Formula  Symmetry  Case  Method  Surface energy [J m⁻²]
tetragonal HfZrN2 (hafnium zirconium nitride)  P4/mmm, no. 123  (110) face, 4.5 Å film  PBEsol  1.70